DFT results

Within r2SCAN-D4/SMD//B3LYP-D4, the aqueous cleavage of the Si-N bond of Si(OSiH3)(NH2)2-NHSiH3 (a cluster model of silicon oxynitride) by HO2⁻ (keeping its O-O bond) (3 further explicit waters, etchant at 1 mol/L, associative path) (remark: this method missed its lab check; in ωB97M-V/SMD it lies below a neighboring minimum, so is no barrier from that side) is found to have a TS2 free energy referenced to the free reactants (H-transfer step, T = 25 °C) of 25.7 kJ/mol.

Within PBE0-D3(BJ)/SMD//B3LYP-D4, the aqueous cleavage of the Si-Si bond of SiF2-Si on an edge of a ten-atom cage cut from silicon and capped with H, as on a (100) face (a cluster model of silicon) by HF2⁻ with NH4⁺ (3 further explicit waters, etchant at 1 mol/L, its parts already together, associative path) (remark: this method missed its lab check; no saddle was found, so a constrained structure stands in for it) is found to have a ΔG‡ of TS2 (Si–Si scission, 25 °C) measured from the separated reactants of 59.3 kJ/mol.

Within ωB97M-V/SMD//B3LYP-D4, SiGe etching by aqueous OH⁻ plus N(CH$_{3}$)$_{4}$⁺ (cluster Ge(SiH$_{3}$)$_{2}$(OH)-SiH$_{3}$, Ge-Si bond broken) (3 further explicit waters, etchant at 1 mol/L, its parts already together, associative path) (remark: this method missed its lab check; no saddle was found, so a constrained structure stands in for it) is found to have a ΔG of TS2 vs. separated reactants (Ge–Si cleavage, 25 °C) of 80.9 kJ/mol.